## amorphous Ga-Zn-O with Ga:Zn = 2:1, O atom (bonded to 3 Ga; 2.61 Å from the defect) at an O vacancy (charge 0; the missing O was bonded to 2 Ga and 1 Zn; nearest metals Ga at 1.2 Å, Ga at 1.5 Å, Zn at 2.7 Å, Ga at 3.5 Å and Zn at 3.6 Å)
LAK on r2SCAN geometries results
remark: such values missed their lab check; a learned potential made the glass; includes a lasting rearrangement of the glass
¹⁷O quadrupolar coupling constant C_Q: 5.09 MHz

## amorphous TiSi2O6, one He atom, at one cell's lowest site, centred 3.04 Å from the nearest atom of the undisturbed glass, closest contact He to O 3.03 Å
r2SCAN on r2SCAN+rVV10 geometries results
remark: not checked against measurements; a learned potential made the glass
solution energy (relative to the free gas, negative if bound): 0.00 eV

## Si(100)-(2×1) with every dimer capped by one NH2 and one H, the NH2 groups aligned on one side of the row, surface Si atom (bonded to 3 Si, and to Si of the adsorbate; 1.7 Å below the adsorbate-free surface's top heavy atom) beside reacted Si2H6 (split into H5NSi (with NH2 from the slab, with no bond to the surface) and SiH3 (on Si)), coverage = 0.85/nm2
r2SCAN ΔSCF on r2SCAN+rVV10 geometries results
remark: its lab check passed, but had no case like this; other products may be lower
Si 2p3/2 core-level binding energy (CLBE, from the surface's pre-adsorption vacuum level, aligned to one measured peak): 103.40 eV
XPS chemical shift of Si 2p3/2 from the substrate component: 0.16 eV
initial-state contribution to the substrate-referenced silicon 2p3/2 binding-energy shift: 0.03 eV
screening component of the substrate-referenced silicon 2p3/2 binding-energy shift: 0.13 eV

## near-interfacial V_O in an amorphous HfO2/SiO2 bilayer, both layers amorphous, 1.3 Å into the amorphous HfO2 from interface 2, total charge 0, reaction: the O vacancy + H2 → 2 H on its cations
RPBE + transition-state theory with a kT/h prefactor results
remark: one path at one site in one model; not checked against measurements
log10 of the backward rate constant in s⁻¹, including ZPE correction, at 125 °C: -12.4
log10 of the backward rate constant in s⁻¹, including ZPE correction, at 400 °C: -1.8